crystal; symmetry; system; theory; result
Cd1 Sn1 Te4 Tl2; I-42m; -; HSE06 hybrid DFT; "theoretical minimum direct band gap 1.12 eV; mass per unit volume 7.03 g cm⁻³"
HgReF6; R-3; -; r2SCAN meta-GGA; net spin moment 0.00 μB per atom
Cl3 H1 Si1; Pnma; -; DD-r2SCANH; theoretical bandgap 9.84 eV
Cs2 F6 K1 Pd1; I4/mmm; -; r2SCAN meta-GGA; E_form -2.50 eV atom⁻¹
B1 Li4 N5; Cmmm; -; HSE06 hybrid DFT; theoretical bandgap 3.25 eV
BaMnO(PO4); C2/m; -; r2SCAN+U; "mass per unit volume 4.30 g cm⁻³; formation energy with respect to competing phases 110 meV/atom"
O5 Pb1 Sb2 Tl2; Cm; NSP calculation; vdW-DF-cx; E_form -1.06 eV atom⁻¹
Al3 La1 Ni2; Cmcm; -; r2SCAN meta-GGA; E_form -0.65 eV atom⁻¹
Ca1 O6 Pb2 Te1; C2/c; -; r2SCAN meta-GGA; E_form -1.72 eV atom⁻¹
Ir2 Ta1; Cmcm; -; r2SCAN meta-GGA; E_form -0.54 eV atom⁻¹
rock-salt SnSe; -; -; HSE06 with spin-orbit coupling; "offset of the lowest direct bandgap above the fundamental bandgap (HSE06 hybrid functional with spin–orbit interaction) 0.01 eV; decrease in the HSE06 bandgap on including SOC -0.20 eV"
Cl6 Co1 K2 Na1; R-3; -; r2SCAN+rVV10; net spin moment 0.00 μB per atom
Te6ICl2; Cm; -; r2SCAN+rVV10; volume per atom 34.3 A^3/atom
Co2 Th1; P6/mmm; -; r2SCAN meta-GGA; net spin moment 0.00 μB per atom
orthorhombic ZnGeN2; Pna21; -; HSE06 hybrid DFT; E_form -0.26 eV atom⁻¹
Ti4Co5Si2As2; Cmm2; -; r2SCAN meta-GGA; "mass per unit volume 6.55 g cm⁻³; formation energy with respect to competing phases 109 meV/atom; cohesive energy per atom 5.09 eV atom⁻¹; electronic density of states at the Fermi level N(EF) 0.37 per eV per atom"